Relaxed structures from a DFT study of the reaction CO2* → CO* + O* on Si-terminated NiSi2(111) precovered with 7.8 CO per nm²

They can include metastable forms and reference structures, such as a clean host or a free molecule. Learned potentials proposed many of the starting structures, and made any amorphous part.

A slab (C9Ni36O9Si72), relaxed in rev-vdW-DF2 with the first 54 atoms held:
126
Lattice="11.5344 0 0 -5.7672 9.9891 0 0 0 30" pbc="T T F"
Si 0 2.22 6
Si 3.845 2.22 6
Si 7.69 2.22 6
Si -1.922 5.55 6
Si 1.922 5.55 6
Si 5.767 5.55 6
Si -3.845 8.879 6
Si 0 8.879 6
Si 3.845 8.879 6
Ni 1.922 1.11 6.785
Ni 5.767 1.11 6.785
Ni 9.612 1.11 6.785
Ni 0 4.44 6.785
Ni 3.845 4.44 6.785
Ni 7.69 4.44 6.785
Ni -1.922 7.769 6.785
Ni 1.922 7.769 6.785
Ni 5.767 7.769 6.785
Si 0 0 7.57
Si 3.845 0 7.57
Si 7.69 0 7.57
Si -1.922 3.33 7.57
Si 1.922 3.33 7.57
Si 5.767 3.33 7.57
Si -3.845 6.659 7.57
Si 0 6.659 7.57
Si 3.845 6.659 7.57
Si 1.922 1.11 9.139
Si 5.767 1.11 9.139
Si 9.612 1.11 9.139
Si 0 4.44 9.139
Si 3.845 4.44 9.139
Si 7.69 4.44 9.139
Si -1.922 7.769 9.139
Si 1.922 7.769 9.139
Si 5.767 7.769 9.139
Ni 0 0 9.924
Ni 3.845 0 9.924
Ni 7.69 0 9.924
Ni -1.922 3.33 9.924
Ni 1.922 3.33 9.924
Ni 5.767 3.33 9.924
Ni -3.845 6.659 9.924
Ni 0 6.659 9.924
Ni 3.845 6.659 9.924
Si 0 2.22 10.709
Si 3.845 2.22 10.709
Si 7.69 2.22 10.709
Si -1.922 5.55 10.709
Si 1.922 5.55 10.709
Si 5.767 5.55 10.709
Si -3.845 8.879 10.709
Si 0 8.879 10.709
Si 3.845 8.879 10.709
Si -1.894 3.285 12.299
Si 1.911 3.313 12.276
Si 5.73 3.273 12.279
Si 3.846 6.648 12.265
Si -3.793 6.654 12.294
Si 0.019 6.683 12.269
Si -5.708 9.963 12.304
Si -1.922 9.982 12.285
Si 1.903 9.969 12.294
Ni 7.655 2.199 13.009
Ni -1.831 5.52 12.995
Ni 5.776 5.498 12.953
Ni 1.917 5.556 13.019
Ni 3.862 8.869 12.978
Ni 0.04 2.179 13.105
Ni 3.782 2.196 13.136
Ni -0.031 8.877 13.143
Ni -3.771 8.851 13.181
Si 7.738 4.437 13.711
Si 5.75 7.726 13.748
Si 9.58 1.089 13.815
Si 3.846 4.467 13.815
Si 1.966 7.795 13.836
Si 5.761 1.129 13.99
Si 0.044 4.398 13.952
Si -1.875 7.64 14.092
Si 1.876 1.051 14.15
Si 5.754 5.535 15.3
Si 7.589 2.293 15.415
Si -1.827 5.426 15.412
Si 1.9 5.623 15.364
Si 3.906 8.895 15.41
Si -0.055 2.104 15.549
Si 3.773 2.292 15.489
Si -0.035 8.851 15.521
Si -3.723 8.772 15.572
Ni 7.713 4.533 15.91
Ni 9.442 1.174 16.025
Ni 5.8 7.708 15.953
Ni 3.861 4.596 16.092
Ni 1.946 7.876 16.094
Ni 0.123 4.38 16.319
Ni 5.661 1.295 16.395
Ni -1.974 7.397 16.735
Ni 1.777 0.982 16.836
Si -1.896 9.883 16.855
Si 2.016 3.376 16.997
Si 0.255 6.56 17.169
Si 5.489 3.459 17.33
Si 7.444 6.271 17.568
Si 5.929 9.257 17.576
Si 2.124 9.497 17.739
Si 9.223 2.544 17.799
C 7.099 4.328 17.778
Si 3.45 6.05 17.93
C 9.352 0.689 18.03
C -0.708 3.719 18.029
C 1.896 7.127 18.007
C 5.949 7.391 17.987
C 6.333 0.774 18.133
C 3.326 4.191 18.112
C -1.877 8.528 18.283
O 10.491 0.007 18.493
O 7.993 3.468 18.48
C 1.918 1.192 18.604
O 4.35 3.406 18.638
O 4.795 6.827 18.563
O 1.992 8.244 18.884
O -0.334 3.95 19.145
O 6.04 0.947 19.272
O -1.839 8.474 19.46
O 2.032 1.265 19.747
